compound  symmetry  case  functional  remark  result
Nb3Se  Pm-3n  -  DFT-r2SCAN  -  density 8.770 g/cm³; mean distance to the nearest neighbour 2.644 Å; lattice constant a 5.136 Å; mean distance from Se to its 12 nearest neighbours 2.871 Å
Ga2AlAs3  R3  Cd substituting for Al (site 2 of 2), 1 in 4  DFT (LDA)  doubtful: it includes the strain energy of another functional's geometry  substitution energy 1.5 eV